DFT results

Sc2GeO5 [C2/c, #15], uniaxial strain ε = +2% along [010]; HSE06; computed lowest direct bandgap: 6.087 eV
Ge3H10Cl2N2O4 [P-1, #2]; r²SCAN+D3(BJ); computed lowest direct bandgap: 4.379 eV
HfZrPt2AlBi [I-4, #82], uniaxial strain ε = -2% along [001]; HSE06; computed lowest direct bandgap: 1.116 eV
Nb3SbO8F4 [Pmm2, #25]; GW (G₀W₀@r²SCAN); computed lowest direct bandgap: 3.774 eV